- HfSSe (C2/m), sheet, 5 layers: DFT-LDA E_vac − E_VBM 6.0 eV
- Ca2Mg4Zn, film, in (0001) orientation,, about 15 Å thick (on the ordered crystal's own axes), with Cd for the outermost Mg: hybrid DFT (HSE06) near-Fermi-level density of states (DOS, window half-width ≈ 0.2 eV) 0.562 states/eV per atom
- LaY4 (R-3m): DFT (PBEsol) bulk modulus K 39 GPa
- As2HfSb2Zr3 (P3m1), neutral oxygen interstitial defect, 32-atom cell: DFT (r2SCAN) maximum atomic displacement in the host lattice 0.709 Å